First-principles data

Calculations on Fe on Ti's site in anatase TiO2 in I41/amd (charge +1, spin 3/2, about D2d symmetry, nucleus: Ti with 6 O at 1.91 to 2.01 Å, 3.8 Å from the atom with the most spin, mean of 4 alike) with DD-PBE0 on HSE06 geometries (remark: not checked against measurements; a lower, rearranged state exists) yield a quadrupole coupling eQVzz/h of ⁴⁷Ti of 16.5 MHz.